tetragonal Co-Ni-Sn compound Co2NiSn in P4/mmm, #123, fixed Co2NiGa cell by r2SCAN -> lowest zone-center optical phonon frequency (negative if imaginary) 169.0 cm-1
monoclinic LuY2Mg3N3O3 in C2/m, #12, fixed Mg3LuSc2N3O3 cell by r2SCAN -> mean nearest-neighbor separation 2.192 Å, average of the 6 shortest interatomic distances from the Y site 2.233 Å